First-principles data

Crystal, Case, Functional, Remark, Result
transition state of the gas-phase oxidative addition Ir(EtCp)(CO) + H2O → IrH(EtCp)(OH)(CO), singlet pathway, ωB97X-D3(BJ), -, imaginary-mode wavenumber (magnitude) 1305 cm⁻¹; total Hirshfeld charge of the reactant 1 fragment 0.05 e
bare Mo(110), "surface Mo atom (bonded to 10 Mo, and to N of the adsorbate; 0.1 Å above the adsorbate-free surface's top heavy atom) beside intact adsorbed HNEt2, coverage 0.89 per nm²", RPBE ΔSCF on r2SCAN+rVV10 geometries, "its lab check passed, but had no case like this", "Mo 3d5/2 binding energy (referenced to the Fermi level, calibrated to one measured line) 227.80 eV; Mo 3d5/2 relative binding energy (substrate line set to zero) -0.10 eV"